Compound & Case & Theory & Remark & Reaction energy for the conversion step [eV] \\
\hline
bare rutile SnO2(110) & reaction Sn* + GeCl4(g) → [1 Ge in Sn's place]* + SnCl4(g) at a top Sn atom (originally bonded to 5 O), 1.29 nm² cell & HSE06-D3(BJ)//r2SCAN+rVV10 & not checked against measurements; sensitive to the slab's thickness & 0.40 \\
amorphous SiO$_2$ bearing 1.4 free OH groups per nm² & reaction Si* + WCl6(g) → [1 W in Si's place, with 2 Cl adsorbed]* + SiCl4(g) at a top Si atom (originally bonded to 4 O), in-plane supercell area: 1.45 nm2 & HSE06-D3(BJ)//r2SCAN+rVV10 & not checked against measurements; a state may be metastable; another Si also takes a fifth neighbour, which the equation doesn't show; one patch of a glass that a learned potential made; the site is in a strained three-membered ring; the surface is metastable, as it has a lower form & -1.42 \\
pristine (0001) facet of h-La$_2$O$_3$ & reaction La* + BF3(g) → [1 B in La's place]* + LaF3(g) at a top La atom (originally bonded to 6 O), in-plane supercell area: 1.20 nm2 & RPBE//r2SCAN+rVV10 & not checked against measurements & 0.59 \\